We ran PBEsol on HgZn3S4 [R3m] and found that its calculated widest band gap in the vicinity of the Fermi level is 0.393 eV and its calculated gap between the highest occupied and lowest unoccupied levels is 0.393 eV.

We ran HSE06 on a neutral Zn vacancy defect (Vac_Zn) (site 1 of 3) in Zn5Mg2O7 [Imm2] (28-atom cell) and found that its calculated widest band gap in the vicinity of the Fermi level is 1.716 eV, its calculated gap between the highest occupied and lowest unoccupied levels is 0.307 eV, its net spin magnetic moment per cell is 2 μ_B and its max. atomic spin moment ms is 0.430 μ_B.